Crystal & Case & Functional & Remark & Result \\
\hline
a parallel bilayer of H-MoTe2 in AbA AbA stacking & at +2% biaxial strain, sites lettered from the bottom, anions in capitals & DFT (LDA) & not checked against measurements & energy relative to AbA BcB stacking 100.52 meV per unit cell; interlayer spacing d (between the facing atomic planes) 4.190 Å \\
parallel bilayer of WS2 with its upper layer shifted 5/12 of the cell's long diagonal from AbA AbA stacking & at -2% biaxial strain, sites lettered from the bottom, anions in capitals, AbA BcB is at 1/3 & r2SCAN+rVV10 & not checked against measurements & energy relative to AbA BcB stacking 7.21 meV per unit cell; interlayer spacing d (between the facing atomic planes) 3.219 Å; potential step (top vacuum minus bottom vacuum) -29.9 mV \\